Calculated properties

| Crystal | Case | Method | In-As Wiberg bond order (bond to the leaving group) | Intrinsic atomic orbital charge on the central In [e] | Intrinsic atomic orbital charge on the leaving As [e] | In-F Wiberg bond order (new bond) |
|---|---|---|---|---|---|---|
| INT2 for In–As cleavage by HF in the InAs cluster model In(OH)2(H2O)-AsH2 in aqueous solution | 2 further explicit waters, etchant at 1 mol/L, a path on which the metal first binds the new group; at this point: with the bond whole and a new group other than water on the metal | ωB97M-V/SMD//B3LYP-D4 | 0.45 | 1.48 | 0.28 | 0.40 |